{"formula": "gaseous InH3(NCMe)", "case": "name: (acetonitrile)trihydridoindium", "xc": "ωB97M-V//ωB97X-D3(BJ)", "remark": "not checked against measurements", "IE_v [eV]": 9.44, "adiabatic ionization energy (cation is a weakly bound complex of fragments) [eV]": 8.45, "adiabatic electron affinity (AEA) with the anion as a loose complex of fragments [eV]": 0.44, "negative-ion vertical detachment energy (ion made up of loosely held fragments) [eV]": 1.59}
{"formula": "gaseous [CuI]2", "case": "name: copper monoiodide dimer", "xc": "CCSD(T)//ωB97X-D3(BJ)", "IE_v [eV]": 8.85}
{"formula": "gaseous BMeF", "case": "name: fluoro(methyl)boron", "xc": "B2GP-PLYP-D3(BJ)//ωB97X-D3(BJ)", "remark": "not checked against measurements", "IE_v [eV]": 8.40, "electron affinity (vertical) [eV]": 0.03, "EA (adiabatic) [eV]": 0.24, "negative-ion vertical detachment energy [eV]": 0.52}
{"formula": "gaseous OsO2", "case": "name: osmium dioxide", "xc": "PBE0-D3(BJ)//ωB97X-D3(BJ)", "IE_v [eV]": 10.29}